We ran r2SCAN with spin–orbit coupling on half-Heusler NiSnZr (remark: The undoped crystal's own electrons and holes change the coefficient by 10 μV/K or more up to 10¹⁸ per cm³ at 600 K and up to 10²⁰ at 900 K, and the second set's often at heavier doping and lower temperature too. Those values, of which some even have their sign reversed, hang on the gap, and on giving electrons and holes the same relaxation time. HSE06 gives these bands a gap of 0.58 eV) and found that its thermoelectric power of the undoped crystal at room temperature is -253 μV K⁻¹, its thermoelectric power of the undoped crystal at 600 K is -138 μV K⁻¹ and its thermoelectric power of the undoped crystal at 900 K is -113 μV K⁻¹.